| Crystal | Symmetry | Case | Functional | Remark | Electron affinity [eV] | experiment |
|---|---|---|---|---|---|---|
| PbO | Pmn21 | sheet, 4 layers | PBE | - | 2.69 | - |
| Ge2SSe | Pmc21 | sheet, 2 layers | LDA | doubtful | 3.89 | - |
| ZnSnTe3 | R3m, no. 160 | (11-20) facet, d_slab = 4.2 Å | PBEsol | - | 4.08 | - |
| ordered Ba0.5Sr0.5O | - | slab model of the (11-20) surface, t_film ≈ 8 Å, surface ∥ parent {110}_cubic, outermost Ba → Pb | HSE06@PBE | - | 1.21 | - |
| AlTaO4 | C2/m, no. 12 | (001) facet, d_slab = 12.3 Å | PBEsol | - | 2.99 | - |
| Mg2AsCl | R3m, no. 160 | (11-20) facet, d_slab = 8.7 Å | SCAN | - | 4.22 | - |
| w-BN | P63mc | (11-20) surface, 3.8 Å film | PBE | - | 4.03 | BN (cubic, F-43m): electron affinity = -0.3 eV |
| Th2CeO6 | Immm | (001) surface, 11.7 Å film | r²SCAN | - | 2.67 | - |
| Ge3Sn | P-3m1 | (10-10) surface, 14.4 Å film, hydrogen-capped | PBEsol | - | 4.08 | - |
| InGa2Sb2As | P3m1 | (11-20) surface, 6.5 Å film | PBE | - | 4.41 | - |
| Sn3ZnO4 | I4mm, no. 107 | two-dimensional structure, 1L | PBEsol+D3 | doubtful | 2.51 | - |
| B1 BaS | - | (110) facet, d_slab = 9.1 Å | PBEsol+D3(BJ) | - | 1.85 | BaS (cubic, Fm-3m): electron affinity = 0.84 eV (800 K) |
| WMoO6 | Pmn21 | sheet, 1 layer | PBE | doubtful | 7.00 | - |
| SnSi2Ge3 | Imm2, no. 44 | (010) facet, d_slab = 18.2 Å, hydrogen termination | LDA | - | 3.49 | - |
| GeMg2Se3 | P-3m1 | (11-20) surface, 7.9 Å film | rSCAN | - | 3.62 | - |
| Ga2S2Se | Cc, no. 9 | (010) facet, d_slab = 13.1 Å | rev-vdW-DF2 | - | 4.78 | - |